Calculated properties

compound & system & theory & remark & result \\
\hline
tetragonal rutile SnO2 & Ga–Ta complex (Ga_Sn–Ta_Sn), charge 0, atom: Ta with 6 O at 1.93 to 2.06 Å, part of the defect & HSE06 ΔSCF on r2SCAN geometries & such values missed their lab check, which had only other elements; the frozen core may make Ta's shifts 10 to 20% too large & Ta 4f binding energy minus that of tantalum substituting for tin in charge state +1 -0.57 eV \\
amorphous HfO2 between TaN(001) electrodes with 4.8 more O per nm² & Ta atom (bonded to 5 N at 1.98 to 2.40 Å and 1 O at 2.23 Å; 2.0 Å from the defect's centre; in the electrode's outer plane) at an O vacancy (2.0 Å into the amorphous HfO2 from the electrode's outer plane) in a stack & LAK ΔSCF on r2SCAN geometries & atoms' shifts narrowly missed their lab check; one small model of the interface; the stack has a lower, rebuilt form; includes a wider rearrangement of the stack; atoms move off their sites; a lower structure may be missing & Ta 4f core-level shift relative to the same atom in the defect-free structure 0.07 eV \\